Simulation summary

| Formula | System | Theory | q_Bader(ads) [e] | Work function change upon adsorption at one adsorbate per 1.41 nm² [eV] | ω_max of the adsorbate (harmonic) [cm⁻¹] |
|---|---|---|---|---|---|
| Al(iPr-amd) adsorbed on Cu(111) | iPr-amd: N,N'-diisopropylacetamidinate | rev-vdW-DF2 | 0.94 | -1.46 | 3064 |